Calculated properties

Within rev-vdW-DF2, IrRh2Zn [I-4m2] is found to have a density of states within about 0.2 eV of the Fermi level of 0.684 states/eV per atom and a mean Fermi velocity of 3.598 10⁵ m/s.

Within DFT (r2SCAN), the (010) surface of FePd2Ni6 intermetallic [C2/m, monoclinic] (3.6 Å film) is found to have a density of states within about 0.2 eV of the Fermi level of 1.058 states/eV per atom, a spin polarisation near the Fermi level of -66.80 % and a largest spin moment on one atom of 3.383 μB.

The (0001) surface of Fe2Ni7 [P-31m] (18.1 Å film) was studied in DFT (r2SCAN), where its density of states within about 0.2 eV of the Fermi level equals 0.852 states/eV per atom, its spin polarisation near the Fermi level equals -66.98 % and its largest spin moment on one atom equals 3.024 μB.

The (010) surface of Si4C3Ge [Pmn2_1, orthorhombic] (11.5 Å film) was studied in hybrid DFT (HSE06), where its density of states within about 0.2 eV of the Fermi level equals 0.184 states/eV per atom.

The (100) surface of Pd5Cu2Sb (palladium copper antimonide) [I4/mmm, tetragonal] (8.1 Å film) was studied in DFT (r2SCAN), where its density of states within about 0.2 eV of the Fermi level equals 0.460 states/eV per atom.

Fe3Ni2 intermetallic [Pmna, orthorhombic] was studied in DFT (PBEsol), where its density of states within about 0.2 eV of the Fermi level equals 0.948 states/eV per atom, its spin polarisation near the Fermi level equals -43.80 % and its largest spin moment on one atom equals 2.574 μB. In experiments on Fe0.6Ni0.4 (alloy, Fm-3m), the ordered moment is 2.44 μB (polycrystal, for Fe, 298 K, disordered, neutron scattering).

Within DFT (r2SCAN), γ-lithium iron(III) oxide [I4_1/amd, tetragonal] is found to have a density of states within about 0.2 eV of the Fermi level of 0.086 states/eV per atom, a spin polarisation near the Fermi level of -4.20 % and a largest spin moment on one atom of 4.137 μB. Experiment gives LiFeO2 (I41/amd) an ordered moment of 4.5 μB (tetragonal, for Fe, 77 K).

Within r²SCAN+rVV10, TiNbSe (titanium niobium selenide) [P4/nmm, tetragonal] is found to have a density of states within about 0.2 eV of the Fermi level of 0.568 states/eV per atom.

Within DFT (PBEsol), the (010) surface of Pt7Cu5 intermetallic [C2/m, monoclinic] (8.1 Å film) is found to have a density of states within about 0.2 eV of the Fermi level of 1.203 states/eV per atom.

Within HSE03, Ti3WAl2C2 (titanium tungsten aluminum carbide) [P3m1, trigonal] is found to have a density of states within about 0.2 eV of the Fermi level of 0.276 states/eV per atom.

The (110) surface of FeZn2 intermetallic [I4/mmm, tetragonal] (9.1 Å film) was studied in DFT (r2SCAN), where its density of states within about 0.2 eV of the Fermi level equals 0.494 states/eV per atom and its largest spin moment on one atom equals 2.937 μB.

The (100) surface of Hf2CuIn [I4/mmm] (11.0 Å film) was studied in SOGGA, where its density of states within about 0.2 eV of the Fermi level equals 0.955 states/eV per atom.

Within r²SCAN+SOC, the (010) surface of Ta5W intermetallic [Cmmm, orthorhombic] (20.8 Å film) is found to have a density of states within about 0.2 eV of the Fermi level of 1.138 states/eV per atom.

Sr6GeN2 [C2/m, monoclinic] was studied in DFT (r2SCAN), where its density of states within about 0.2 eV of the Fermi level equals 0.515 states/eV per atom.

Hf2ZrC2N [P3m1] was studied in hybrid DFT (HSE06), where its density of states within about 0.2 eV of the Fermi level equals 0.136 states/eV per atom.

The (10-10) surface of MAX-phase Ti2AlN (5.1 Å film) was studied in DFT-LDA, where its density of states within about 0.2 eV of the Fermi level equals 0.860 states/eV per atom.

Within hybrid DFT (HSE06), the (0001) surface of Fe2Al intermetallic [P-3m1, trigonal] (7.6 Å film) is found to have a density of states within about 0.2 eV of the Fermi level of 0.276 states/eV per atom, a spin polarisation near the Fermi level of -15.77 % and a largest spin moment on one atom of 2.933 μB.

hexagonal C40 titanium disilicide was studied in WC, where its density of states within about 0.2 eV of the Fermi level equals 0.427 states/eV per atom.

Within r²SCAN+rVV10, the (001) surface of Sn3AsTe2 [C2/m, monoclinic] (13.1 Å film) is found to have a density of states within about 0.2 eV of the Fermi level of 0.386 states/eV per atom.

VPtGa intermetallic [I4mm, tetragonal] was studied in r²SCAN+SOC, where its density of states within about 0.2 eV of the Fermi level equals 0.749 states/eV per atom and its mean Fermi velocity equals 2.437 10⁵ m/s.

The (11-20) surface of Ta4ZnGaC2 (tantalum zinc gallium carbide) [P-6m2, hexagonal] (6.2 Å film) was studied in DFT (r2SCAN), where its density of states within about 0.2 eV of the Fermi level equals 0.573 states/eV per atom.

Within WC, the (0001) surface of Au3Ag intermetallic [P6_3/mmc, hexagonal] (9.6 Å film) (remark: doubtful) is found to have a density of states within about 0.2 eV of the Fermi level of 0.351 states/eV per atom.

Within DFT (r2SCAN), a (110) film of NbMnCoGa (about 10 Å thick) is found to have a density of states within about 0.2 eV of the Fermi level of 0.771 states/eV per atom, a spin polarisation near the Fermi level of -23.67 % and a largest spin moment on one atom of 3.720 μB.

The (10-10) surface of Mg4Au3As (magnesium gold arsenide) [R-3m, rhombohedral] (5.3 Å film) was studied in DFT (r2SCAN), where its density of states within about 0.2 eV of the Fermi level equals 0.252 states/eV per atom.

The (110) surface of Nb2W2Mo intermetallic [Fmm2, orthorhombic] (5.2 Å film) was studied in HISS, where its density of states within about 0.2 eV of the Fermi level equals 0.695 states/eV per atom.

Within hybrid DFT (HSE06), the (11-20) surface of Ir2Cu3Al3 intermetallic [P3m1, trigonal] (8.3 Å film) is found to have a density of states within about 0.2 eV of the Fermi level of 0.282 states/eV per atom.

The (100) surface of vanadium dioxide [I4/m, tetragonal] (10.0 Å film) was studied in DFT (r2SCAN), where its density of states within about 0.2 eV of the Fermi level equals 0.382 states/eV per atom, its spin polarisation near the Fermi level equals 100 % and its largest spin moment on one atom equals 1.061 μB.

The (0001) surface of CrIr3 intermetallic [P6_3/mmc, hexagonal] (4.3 Å film) was studied in vdW-DF-C09, where its density of states within about 0.2 eV of the Fermi level equals 1.434 states/eV per atom, its spin polarisation near the Fermi level equals 37.42 % and its largest spin moment on one atom equals 2.442 μB.

The (10-10) surface of LaPdIn intermetallic [P-62m, hexagonal] (6.6 Å film) was studied in DFT (r2SCAN), where its density of states within about 0.2 eV of the Fermi level equals 0.672 states/eV per atom.

Within DFT (PBEsol), the (100) surface of Pd5Ag4 intermetallic [I4/mmm, tetragonal] (16.8 Å film) is found to have a density of states within about 0.2 eV of the Fermi level of 0.683 states/eV per atom.

Within MS0, the (110) surface of TiAu2Al intermetallic [P4/mmm, tetragonal] (6.5 Å film) (remark: doubtful) is found to have a density of states within about 0.2 eV of the Fermi level of 0.656 states/eV per atom and a spin polarisation near the Fermi level of 35.83 %.

Within DFT (PBEsol), the (010) surface of AgCuSnTe3 (silver copper tin telluride) [P2_1/m, monoclinic] (8.6 Å film) (remark: doubtful) is found to have a density of states within about 0.2 eV of the Fermi level of 0.412 states/eV per atom.